First-principles data

- BaFeTe<sub>3</sub> (space group P1): DFT-r2SCAN mean atomic volume 34.3 Å3/atom
- Ge<sub>3</sub>MoN<sub>3</sub> (space group P2<sub>1</sub>/c): DFT-r2SCAN mean atomic volume 13.4 Å3/atom
- InTa2N2 (space group I4/mmm): DFT-r2SCAN mean atomic volume 13.6 Å3/atom
- Fe<sub>15</sub>Ni<sub>17</sub> (space group R-3m): DFT-PBEsol mean atomic volume 10.8 Å3/atom